Calculated properties

| compound | space group | case | method | remark | density of states within about 0.4 eV of the Fermi level [states/eV per atom] |
|---|---|---|---|---|---|
| AgZnIn | P3m1 | V_Ag⁰ defect, 27-atom supercell | HSE06 hybrid DFT | doubtful | 0.284 |
| gamma-titanium aluminide | P4/mmm | - | vdW-DF-C09 | - | 0.894 |
| Ag₂ZnGeTe₄ | I4̄2m | - | r2SCAN+D3(BJ)-ATM | - | 0.140 |
| TaIr | Pmma | W_Ir defect (site 1 of 2), site fraction 1/12 | r2SCAN+D3(BJ)+SOC | - | 0.735 |
| Mg₃Ru₂Ga₃ | P6̄2m | - | mBEEF | - | 0.457 |
| Sr₂Pd₄GeBi₃ | P4̄m2 | - | r2SCAN meta-GGA | - | 0.476 |
| LaAg2O4 | I41/a | neutral La vacancy, 28-atom cell | HSE06 hybrid DFT | - | 0.246 |
| AlB2-type titanium diboride | P6/mmm | - | r2SCAN+SOC | - | 0.131 |
| Sc₅Sb₃S | P3̄1m | P_S defect, site fraction 1/6 | HSE06 hybrid DFT | - | 0.537 |
| PdNi2Ge4 | R-3m | - | r2SCAN meta-GGA | - | 0.331 |
| PdCu2In | P4/mmm | neutral In vacancy, 32-atom cell | rev-vdW-DF2 | - | 0.336 |
| PdAu₃Al | C2/m | Nᵢ⁰ defect, 30-atom supercell | OFR2 | - | 0.295 |
| Zn₇Al | P6̄m2 | - | mTASK | - | 0.190 |
| Ba₂CaAu | P4mm | La_Ba defect (9-fold site), site fraction 1/16 | DFT (PBEsol) | - | 1.024 |
| CuSbSnS₄ | Imma | - | MGGAC | - | 0.182 |
| InAl₂P₂Sb | P3m1 | - | r2SCAN meta-GGA | doubtful: the average over energy may be far from the value at the Fermi level itself, and can even change the other way | 0.095 |